DFT results

crystal; system; functional; remark; result
reaction Mo((CH3)3CN)2(N(CH3)2)2* → Mo((CH3)3CN)(N(CH3)2)2* + (CH3)3CN* on Mo(110) precovered with 4.6 H per nm²; 1.75 nm² of surface per periodic cell; harmonic transition-state theory on RPBE//rev-vdW-DF2; may be too fast, as any rise to the separated fragments isn't counted; "log10 of the forward rate constant in s⁻¹ (200 °C) 10.0; log10 of the forward rate constant in s⁻¹ (300 °C) 10.6; log10 of the forward rate constant in s⁻¹ (400 °C) 11.0; log10 of the reaction probability per collision from the gas (300 °C, if the layer doesn't block it) -10.3"
reaction RhCp(CO)2* → Rh(cyclo[CCHCHCHCH])(CO)2* + H* on Rh(111) precovered with 3.8 NH per nm²; 1.57 nm² of surface per periodic cell; harmonic transition-state theory on RPBE//rev-vdW-DF2; may be too fast, as any rise to the separated fragments isn't counted; "log10 of the forward rate constant in s⁻¹ (200 °C) 3.9; log10 of the forward rate constant in s⁻¹ (300 °C) 5.4; log10 of the forward rate constant in s⁻¹ (400 °C) 6.6; log10 of the reaction probability per collision from the gas (300 °C, if the layer doesn't block it) -5.0"
reaction AlH(N(CH3)3)* → Al(N(CH3)3)* + H* on Al-terminated θ-CuAl2(001); -; harmonic transition-state theory on optB88-vdW//rev-vdW-DF2; "the same calculation in rev-vdW-DF2 missed its lab check on barriers; the surface itself rearranges"; "log10 of the forward rate constant in s⁻¹ (200 °C) 10.2; log10 of the forward rate constant in s⁻¹ (300 °C) 10.7; log10 of the forward rate constant in s⁻¹ (400 °C) 11.0; log10 of the backward rate constant in s⁻¹ (300 °C, per site at unit coverages) 11.3"
CH3O* dissociation to HCHO* + H* at the (111) surface of copper; -; harmonic transition-state theory on RPBE//rev-vdW-DF2; -; "log10 of the forward rate constant in s⁻¹ (200 °C) 2.0; log10 of the forward rate constant in s⁻¹ (300 °C) 4.0; log10 of the forward rate constant in s⁻¹ (400 °C) 5.5; log10 of the backward rate constant in s⁻¹ (300 °C, per site at unit coverages) 11.8"
reaction CoCl* + H* → Co* + HCl* on Si-terminated CoSi2(111) precovered with 8.1 Cl per nm²; 1.12 nm² of surface per periodic cell; harmonic transition-state theory on optB88-vdW//rev-vdW-DF2; "the same calculation in rev-vdW-DF2 missed its lab check on clean surfaces' barriers; the layer rearranges into a higher form than its reference, and a lower one may exist; the surface itself rearranges; only an estimate, as no saddle converged; may be too fast, as any rise to the separated fragments isn't counted"; "log10 of the forward rate constant in s⁻¹ (200 °C, per site at unit coverages) 1.2; log10 of the forward rate constant in s⁻¹ (300 °C, per site at unit coverages) 3.4; log10 of the forward rate constant in s⁻¹ (400 °C, per site at unit coverages) 4.9"
surface reaction CH3OH* + Cl* ⟶ CH3O* + HCl* on the Ir(111) slab; -; harmonic transition-state theory on rev-vdW-DF2; this method missed its lab check on barriers; "log10 of the forward rate constant in s⁻¹ (200 °C, per site at unit coverages) 0.3; log10 of the forward rate constant in s⁻¹ (300 °C, per site at unit coverages) 2.6; log10 of the forward rate constant in s⁻¹ (400 °C, per site at unit coverages) 4.3; log10 of the backward rate constant in s⁻¹ (300 °C, per site at unit coverages) 12.0"
CH3NCH2* -> CH3NCH* + H* on RhSi(011) with the MnP structure, Si-terminated, in the b < a < c setting; -; harmonic transition-state theory on rev-vdW-DF2; this method missed its lab check on barriers; "log10 of the forward rate constant in s⁻¹ (200 °C) 7.1; log10 of the forward rate constant in s⁻¹ (300 °C) 8.0; log10 of the forward rate constant in s⁻¹ (400 °C) 8.6; log10 of the backward rate constant in s⁻¹ (300 °C, per site at unit coverages) 7.4; log10 of the reaction probability per collision from the gas (300 °C) 0.0"
surface reaction AlH(CH3)I(a) → AlHI(a) + CH3(a) over Al-terminated TiAl(110) (γ phase); -; harmonic transition-state theory on RPBE//rev-vdW-DF2; -; "log10 of the forward rate constant in s⁻¹ (200 °C) 8.2; log10 of the forward rate constant in s⁻¹ (300 °C) 8.9; log10 of the forward rate constant in s⁻¹ (400 °C) 9.4; log10 of the backward rate constant in s⁻¹ (300 °C, per site at unit coverages) 10.7; log10 of the reaction probability per collision from the gas (300 °C) 0.0"
CH3CNHCH3* dissociation to CH3CNHCH2* + H* at the (10-15) surface of ruthenium; -; harmonic transition-state theory on optB88-vdW//rev-vdW-DF2; the same calculation in rev-vdW-DF2 missed its lab check on barriers; "log10 of the forward rate constant in s⁻¹ (200 °C) 6.1; log10 of the forward rate constant in s⁻¹ (300 °C) 7.1; log10 of the forward rate constant in s⁻¹ (400 °C) 7.9; log10 of the backward rate constant in s⁻¹ (300 °C, per site at unit coverages) 4.6"
the reaction CH2C* → CH2* + C* on Si-terminated tetragonal WSi2(112); -; harmonic transition-state theory on r2SCAN+rVV10//rev-vdW-DF2; "the same calculation in rev-vdW-DF2 missed its lab check on barriers; the surface itself rearranges; the saddle has no imaginary mode on a rigid slab; the saddle is mainly another motion than the bond's breaking"; "log10 of the forward rate constant in s⁻¹ (200 °C) 0.7; log10 of the forward rate constant in s⁻¹ (300 °C) 2.8; log10 of the forward rate constant in s⁻¹ (400 °C) 4.4; log10 of the backward rate constant in s⁻¹ (300 °C, per site at unit coverages) 7.6"
surface reaction CH2CH_ads → CH2_ads + CH_ads on RuAl(100), Al termination; -; harmonic transition-state theory on r2SCAN+rVV10//rev-vdW-DF2; the same calculation in rev-vdW-DF2 missed its lab check on barriers; "log10 of the forward rate constant in s⁻¹ (200 °C) -8.9; log10 of the forward rate constant in s⁻¹ (300 °C) -5.3; log10 of the forward rate constant in s⁻¹ (400 °C) -2.8; log10 of the backward rate constant in s⁻¹ (300 °C, per site at unit coverages) 1.8"
dissociation of adsorbed Ni(CH2CHCH2)2 into adsorbed Ni(CH2CHCH2)(CH2CHCH) and H on the Al/Ni-terminated NiAl(110) surface; -; harmonic transition-state theory on rev-vdW-DF2; this method missed its lab check on barriers; "log10 of the forward rate constant in s⁻¹ (200 °C) 7.4; log10 of the forward rate constant in s⁻¹ (300 °C) 8.4; log10 of the forward rate constant in s⁻¹ (400 °C) 9.1; log10 of the backward rate constant in s⁻¹ (300 °C, per site at unit coverages) 3.3; log10 of the reaction probability per collision from the gas (300 °C) -1.1"
CH3CH* → CH3C* + H* on the Si-terminated tetragonal MoSi2(112) surface; -; harmonic transition-state theory on r2SCAN+rVV10//rev-vdW-DF2; the same calculation in rev-vdW-DF2 missed its lab check on barriers; "log10 of the forward rate constant in s⁻¹ (200 °C) 5.2; log10 of the forward rate constant in s⁻¹ (300 °C) 6.6; log10 of the forward rate constant in s⁻¹ (400 °C) 7.6; log10 of the backward rate constant in s⁻¹ (300 °C, per site at unit coverages) 2.8"
the reaction C6H6* → cyclo[CCHCHCHCHCH]* + H* on Si-terminated C54-TiSi2(111); -; harmonic transition-state theory on rev-vdW-DF2; this method missed its lab check on barriers; "log10 of the forward rate constant in s⁻¹ (200 °C) 2.1; log10 of the forward rate constant in s⁻¹ (300 °C) 3.8; log10 of the forward rate constant in s⁻¹ (400 °C) 5.0; log10 of the backward rate constant in s⁻¹ (300 °C, per site at unit coverages) 3.9; log10 of the reaction probability per collision from the gas (300 °C) -7.5"
the reaction Al(CH3CH(CH2)CH3)Cl2* → Al(CH3CH(CH2)CH3)Cl* + Cl* on Al/Sc-terminated Al3Sc(111); -; harmonic transition-state theory on RPBE//rev-vdW-DF2; -; "log10 of the forward rate constant in s⁻¹ (200 °C) 11.7; log10 of the forward rate constant in s⁻¹ (300 °C) 11.8; log10 of the forward rate constant in s⁻¹ (400 °C) 11.9; log10 of the backward rate constant in s⁻¹ (300 °C, per site at unit coverages) 9.4; log10 of the reaction probability per collision from the gas (300 °C) -1.2"
breakdown of CHC already adsorbed on Al/Rh-terminated RhAl(110) into CH* and adsorbed C; -; harmonic transition-state theory on optB88-vdW//rev-vdW-DF2; the same calculation in rev-vdW-DF2 missed its lab check on barriers; "log10 of the forward rate constant in s⁻¹ (200 °C) -10.2; log10 of the forward rate constant in s⁻¹ (300 °C) -6.2; log10 of the forward rate constant in s⁻¹ (400 °C) -3.3; log10 of the backward rate constant in s⁻¹ (300 °C, per site at unit coverages) 6.3"